Task: estimate the r2SCAN result for an O atom (bonded to 1 In, 2 Ga and 1 Zn; 2.70 Å from the defect) at an O vacancy holding two H (charge 0; as two H on metals; the missing O was bonded to 2 In, 1 Ga and 1 Zn; nearest metals Zn at 2.1 Å, In at 2.2 Å, Ga at 2.3 Å, In at 2.4 Å and In at 3.3 Å) in amorphous 1:2:1 indium-gallium-zinc oxide (remark: such values missed their lab check; a learned potential made the glass).
Answer: ¹⁷O QCC (C_Q) -2.74 MHz and quadrupole asymmetry parameter η 0.07

Task: estimate the r2SCAN result for an O atom (bonded to 2 Ga and 1 Zn; 3.59 Å from the defect) at interstitial H (charge +1; as a hydroxyl; nearest metals Zn at 2.5 Å, In at 2.7 Å, Zn at 3.0 Å, Zn at 3.1 Å and Ga at 3.4 Å) in reduced-density amorphous InGaZnO₄ (ρ = 5.24 g cm⁻³) (remark: not checked against measurements; a learned potential made the glass; includes a lasting rearrangement of the glass; without the cell's charged background, about 0.2 eV higher per unit of positive charge; with the core hole its sign may differ).
Answer: O 1s BE shift (initial state only) vs. mean O BE of the defect-free film -0.05 eV and initial-state O 1s core-level shift (CLS) from the same atom's binding energy in the pristine structure -0.10 eV

Q: What does r²SCAN+rVV10 give for a 5-layer stack of H-MoTe2 in AbA BcB CaC BcB AbA stacking (sites lettered from the bottom, anions in capitals) (remark: not checked against measurements)?
A: The interlayer adhesion energy per interface is 21.65 meV Å⁻², the potential step ΔV (upper minus lower vacuum) is 0.0 mV and the out-of-plane 2D polarization (positive upward) is 0.000 pC/m.

Q: What does HSE06 give for Nb on the Hf site (NbHf) in monoclinic hafnium oxide (space group P2₁/c, #14) (ground-state structure at each charge state q) (remark: the supercell may bias an open shell's anisotropy; not checked against measurements)?
A: The hydrostatic strain-induced shift in formation energy for charge state q = -1 at ΔV/V = -1.5%, with E_F at the valence band maximum is 49 meV, the hydrostatic strain-induced shift in formation energy for charge state q = -1 at ΔV/V = +1.5%, with E_F at the valence band maximum is -28 meV, the formation energy at -2% (001) biaxial strain relative to the unstrained crystal, charge state -1, Fermi level at the valence band maximum is 125 meV, the formation energy at +2% (001) biaxial strain relative to the unstrained crystal, charge state -1, Fermi level at the valence band maximum is -112 meV, the formation energy relative to the unstrained crystal at -1% strain under [100] uniaxial stress, charge -1, Fermi energy at the valence band edge is 56 meV and the formation energy relative to the unstrained crystal at +1% strain under [100] uniaxial stress, charge -1, Fermi energy at the valence band edge is -54 meV.

Task: estimate the optB88-vdW//rev-vdW-DF2 result for the step CH₃C(C)NC(CH₂)NC(CH₂)CH₂* → CH₃C(C)NCCH₂* + CH₂C(CH₂)N* on the (001) surface of η2-CuAl (b < c < a) with Al/Cu termination (remark: the same calculation in rev-vdW-DF2 missed its lab check).
Answer: activation energy (E_a) relative to the adsorbed reactant state 1.16 eV

Q: What does PBEsol give for the band of the bend of SiH bonded to three Si (6 modes per cell) at the reacting site after the step N-H* + HfCl4 → N-HfCl3* + HCl on Si(100)-(2×1), with one NH2 and one H on each dimer, and every NH2 on the same side of the row (1.2 nm² cell) (remark: not checked against measurements; the product may have lower forms; rough, from few k-points)?
A: The IR intensity per cell summed over both in-plane directions is 1500 km/mol.

Task: estimate the r2SCAN result for Ir on Al's site in NbAl3 (space group I4/mmm) (the lowest of the inequivalent sites).
Answer: QTAIM atomic charge q(Ir) -3.80 e, magnetic moment on the Ir atom 0 μ_B, relaxation volume 1.0 Å³, minimum Ir-Al distance 2.62 angstrom and minimum Ir-Nb distance 2.95 angstrom

Task: estimate the rev-vdW-DF2//r²SCAN+rVV10 result for the reaction HBr(g) → HBr(surface, split or whole) on Cu₂O(111) slab with 0.8 HBr per nm² adsorbed on its originally bare surface (surface area of 1.24 nm² per cell) (remark: not checked against measurements; a rebuilt layer, which a real surface needn't reach; its electronic state is in doubt).
Answer: average reaction energy from zero to this coverage -2.36 eV

Task: estimate the rev-vdW-DF2 result for the reaction Al(CH3CH(CH2)CH3)3* → Al(CH3CH(CH2)CH3)2* + CH3CH(CH2)CH3* on Al-terminated RuAl(100) precovered with 1.9 acac per nm² (1.61 nm² cell, acac: acetylacetonate) (remark: this method missed its lab check on clean surfaces' barriers; the barrier may be too high, as the path starts above the reactants' lowest state; any barrier to entering the layer is left out; only an estimate, as no saddle converged).
Answer: apparent activation barrier, referenced to the gas-phase reactant -0.84 eV

Task: estimate the LDA on r²SCAN+rVV10 geometries result for an unsupported 6-cation-layer HfO₂ (001) slab cleaved from the monoclinic P21/c phase (2×1 cell, bare faces, 2 lutetium in place of hafnium and 1 oxygen vacancy per 53 Å² cell, dopants in the middle layers) (remark: not checked against measurements).
Answer: lutetium dissolution energy (bixbyite Lu₂O₃ in, monoclinic HfO₂ out) 0.755 eV per Lu and size of the change in the vacuum-level discontinuity caused by doping 0.17 eV

Q: What does LAK on r²SCAN geometries give for a Ga atom (bonded to 4 O at 1.82 to 1.90 Å) (the higher in coupling of 2 such) in amorphous InGaO_x (In/Ga = 1/5) (quenched, defect-free, sample ID 7) (remark: such values missed their lab check; a learned potential made the glass)?
A: The ⁷¹Ga quadrupolar coupling constant C_Q is 22.9 MHz.

Task: estimate the r2SCAN result for an additional O atom in a-Ni₅₀Zr₅₀ (single model cell, deepest site, distances to Zr of 2.25, 2.26, 2.27, 2.34, 2.34, 2.39 Å) (remark: a most stable site has a host atom moved to another place, and a lower one may have been missed; a learned potential made the glass).
Answer: O vibrational frequency (frozen host, lowest of three modes) 324 cm⁻¹, partial-Hessian vibrational frequency (only the O atom displaced, middle of three modes) 365 cm⁻¹ and ν_max of the three O modes (host fixed) 394 cm⁻¹

Q: What does HSE06 on r²SCAN geometries give for a Zn atom (bonded to 5 O; 3.92 Å from the defect) at an O vacancy holding two H (charge 0; as two H on metals; the missing O was bonded to 4 Zn; nearest metals Zn at 1.9 Å, Zn at 1.9 Å, Zn at 2.3 Å, Zn at 2.4 Å and Zn at 3.1 Å) in amorphous InZnO_x (In/Zn = 1/5) (remark: such values missed their lab check; a learned potential made the glass; the sign means little, as η is near 1)?
A: The C_Q (e²qQ/h) of ⁶⁷Zn is 10.0 MHz.

Task: estimate the harmonic transition-state theory on RPBE//rev-vdW-DF2 result for the formation of SiH₃* and Cl* from SiH₃Cl* on the Co/Si-terminated CoSi(100) slab with CO preadsorbed at a surface density of 3.4 nm⁻² (in-plane cell area 1.17 nm²) (remark: the barrier may be too high, as the path starts above the reactants' lowest state).
Answer: log10 of the backward rate constant in site⁻¹ s⁻¹ at 300 °C and unit coverages 7.3 and log10 of the reactive sticking coefficient at 300 °C, neglecting site blocking by the layer -2.3

Task: estimate the HSE06 result for Pd on Nb's site in ferroelectric LiNbO3 (space group R3c) (remark: less sure for a partly filled d or f shell; a charge may not be stable; the host's gap is unsure).
Answer: (-1/-2) double acceptor level above the valence band 2.95 eV, (-1/-2) double acceptor level below the conduction band 2.18 eV, (-2/-3) triple acceptor level above the valence band 3.10 eV and (-2/-3) triple acceptor level below the conduction band 2.03 eV

Q: What does r²SCAN with HSE06 band edges give for Mo on the Al site (MoAl) in ordered Ga₀.₈₇₅Al₀.₁₂₅As (space group F4̄3m, #216) (atomically ordered alloy) (remark: a charge may not be stable; such peaks were too low in GaN)?
A: The luminescence band maximum for radiative capture of a hole by the defect with charge 0 is 0.88 eV.

Q: What does optB86b-vdW on r²SCAN geometries give for Ag migration by the vacancy mechanism in Ni2Al3 (space group P-3m1) (on Al's site, paired with a vacancy of Al, rich limits set by the pure elements or spontaneous vacancies, ignoring other compounds) (remark: the same calculation in r2SCAN missed its lab check; an upper bound; diffusion in real samples may be far faster)?
A: The E_a for diffusion, equilibrium c_v, Ni-rich is 2.55 eV and the E_a for diffusion, equilibrium c_v, Al-rich is 3.58 eV.

Q: What does DD-PBE0 on HSE06 geometries give for a Cd–Li defect pair (Cd(Ga)–Liᵢ) in alpha-gallium nitride (charge +1, spin 1/2, about Cs symmetry, nucleus: Cd with 4 N at 2.10 to 2.21 Å and 1 Li at 2.40 Å, part of the defect, 2.19 Å from the atom with the most spin) (remark: the isotropic part lacks core polarization)?
A: The isotropic hyperfine parameter a(¹¹¹Cd) is 343 MHz and the axial part (A∥ − a_iso)/2 of the cadmium-111 hyperfine interaction is -42.0 MHz.

Task: estimate the ωB97M-V/SMD//B3LYP-D4 with 12 explicit outer waters and a learned potential's vibrations result for the aqueous conversion of [Ir(C2H7NO)(H2O)4]³⁺ (octahedral, singlet, ligand bound by 1 alcohol OH and 1 amine N, protonated at coordinated alcohol O) to [Ir(C2H7NO)(H2O)5]³⁺ (octahedral, singlet, ligand bound by 1 amine N, protonated at alcohol O) (balanced by liquid water; ligand, in any protonation state: ethanolamine) (remark: not checked against measurements; unsure by about 10 kJ/mol).
Answer: standard Gibbs energy change (ΔG°, 25 °C) 4.0 kJ mol⁻¹

Task: estimate the PBE0-D3(BJ)//ωB97X-D3(BJ) result for the product complex of the gas-phase ligand exchange SiBr2(CH3)2 + Al(CH3)3 → SiBr(CH3)3 + Al(CH3)2Br (singlet) (remark: not checked against measurements).
Answer: enthalpy at 298 K with respect to the infinitely separated reactants -130.5 kJ mol⁻¹

Task: estimate the HSE06 on r²SCAN geometries result for an O atom (bonded to 1 In, 1 Ga and 1 Zn; 2.84 Å from the defect) at interstitial H (charge -1; as H on metal; nearest metals Zn at 1.6 Å, Zn at 1.7 Å, Ga at 3.0 Å, Ga at 3.1 Å and Zn at 3.6 Å) in amorphous 1:1:4 indium-gallium-zinc oxide (remark: such values missed their lab check; a learned potential made the glass; usually not the lowest form at this charge).
Answer: ¹⁷O QCC (C_Q) 4.50 MHz

Q: What does r²SCAN+rVV10 with HSE06 band edges give for Te on the Se site (TeSe) in rock-salt lead selenide (remark: this method missed its lab check)?
A: The only stable charge state q is 0.00 e.

Task: estimate the ωB97X-D3(BJ) result for the transition state of the gas-phase reaction CoCp(CO)2 + SiH(OSiH3)3 → CoH(CO)2 + Si(OSiH3)3(cyclo[CHCHCHCHCH]) (triplet path; second reactant: a molecular model of a hydride; surface modeled: silica).
Answer: abs(ν_imag) 77 cm⁻¹, Co–Si distance for the extra bond between the two reactants 2.97 angstrom, MBO(Co–Si) for the additional bond between reactants 1 and 2 0.17, C–Si distance for the extra bond between the two reactants 2.65 angstrom, MBO(C–Si) for the additional bond between reactants 1 and 2 0.15 and net charge of the first reactant fragment from Hirshfeld population analysis 0.26 e

Q: What does r²SCAN+rVV10 give for Hf on the Sb site (HfSb) in BiSbTe₃ (space group P2/m, #10) (atomically ordered alloy)?
A: The d_min(Hf–Te), q = +1 is 2.91 angstrom and the off-centre displacement of the Hf atom at charge +1 is 0.16 angstrom.

Task: estimate the r²SCAN with a full core hole result for an O atom (neighbours Zn at 1.91 Å (which has 3 O), Zn at 1.95 Å (4 O), Zn at 2.00 Å (4 O), Zn at 2.07 Å (5 O); 2.73 Å from the defect) at an O vacancy (charge 0; the missing O was bonded to 1 In and 3 Zn; nearest metals In at 1.9 Å, Zn at 2.0 Å, Zn at 2.5 Å, Zn at 2.6 Å and Zn at 3.3 Å) in amorphous InZnO_x (In/Zn = 1/2) (broadened by 1 eV, energy scale aligned to the experimental peak of ZnO) (remark: not checked against measurements; a learned potential made the glass; the structure isn't a minimum in HSE06; includes a lasting rearrangement of the glass).
Answer: oxygen K-edge photoabsorption cross section at peak 1 of 3 1.06 Mb, σ_peak (O K-edge, 2nd of 3 peaks) 1.00 Mb and O K-edge XANES peak cross-section (peak 3 of 3) 0.56 Mb

Q: What does PBEsol on r²SCAN geometries give for Be interstitial migration in W (tungsten) (space group Pm3̄n, #223) (remark: not checked against measurements)?
A: The dissolution energy of Be at the rate-limiting saddle point (reference: bulk beryllium) is 3.92 eV.

Task: estimate the r²SCAN on r²SCAN+rVV10 geometries result for the reaction Si-O + NH3 → Si-NH2 + H-O of one molecule with one Si-O bond in vitreous CaMgSi₂O₆ (mean value for 3 representative bonds) (remark: barely checked against measurements; a learned potential made the glass; probably about 0.2 eV too low, to judge by coupled cluster on molecules; the search is unsure in glasses with a metal; includes the molecule's move from another atom, where it may react more easily).
Answer: activation energy relative to the molecule's lowest-energy state next to the bond 1.01 eV

Task: estimate the r²SCAN ΔSCF on r²SCAN+rVV10 geometries result for a Cl atom (in Cl3OW; bonded to W, and to Ir of the surface; one of 3 alike) of reacted WOCl4 (split into Cl3OW (on Ir and O) and Cl (on Ir)) on 0.25 ML O(fcc)/Ir(111)-(2×2) (surface concentration Γ = 0.98 nm⁻²) (remark: not checked against measurements; other products may be lower).
Answer: Cl 2p3/2 BE shift (after adding the work function of the surface without adsorbates, reference: Cl attached to W in WOCl₄ vapor) -1.60 eV, Cl 2p3/2 BE shift, initial-state part (adsorbate-free surface WF added, reference: Cl bonded to W in gas-phase WOCl₄) 0.86 eV and Cl 2p3/2 BE shift due to final-state effects, referenced to Cl bound to W in WOCl₄ vapor (WF of the adsorbate-free surface added to the BE) -2.46 eV

Q: What does TASK give for C on Ga's site with added H near the interface of Al2O3 on GaN(0001) (5.9 Å into the GaN from interface 1, the Ga face, (0001), of GaN against Al2O3) (remark: one site in one model; shallow levels aren't counted; the passivant doesn't stay bonded at the defect)?
A: The lowest-energy charge state with the Fermi level at the GaN valence band edge is 2 e and the equilibrium charge state with E_F at the conduction band edge of GaN is 0.00 e.

Task: estimate the PBEsol result for Ta in place of Cu at a Σ5 symmetric tilt grain boundary in FCC Cu (boundary plane (210), tilt axis [001]) (GB coverage: 1 Ta/(0.14 nm²), loading: tension along the GB normal, T: 0 K, lateral lattice: fixed, bicrystal: 30 sites, min. width: 3.6 Å, GB spacing: 12 Å) (remark: not checked against measurements; usually a few % past an instability).
Answer: theoretical tensile strength from the maximum of the normal stress–strain curve 23.0 GPa

Task: estimate the PBEsol result for Zn/Sn co-doped rocksalt GaN with 8.33% Zn and 8.33% Sn on the cation sites (zero pressure, one Ga₄₀Zn₄Sn₄N₄₈ SQS) (remark: the same calculation in r2SCAN+rVV10 missed its lab check).
Answer: energy relative to the wurtzite-type (B4) structure 761.4 meV per formula unit

Task: estimate the r2SCAN result for a Ga atom (bonded to 4 O; 3.81 Å from the defect) at an O vacancy holding one H (charge -1; as H on metal; the missing O was bonded to 2 Ga and 1 Zn; nearest metals Ga at 1.6 Å, Zn at 1.7 Å, Ga at 1.9 Å, Ga at 2.9 Å and Zn at 3.4 Å) in amorphous 1:3:2 indium-gallium-zinc oxide (remark: such values missed their lab check; a learned potential made the glass; it may ionize in a larger cell; metals trap two of the electrons, and in HSE06 such forms are almost never as stable as charge +1).
Answer: ⁷¹Ga quadrupolar coupling constant C_Q -17.2 MHz and quadrupole asymmetry parameter η 0.46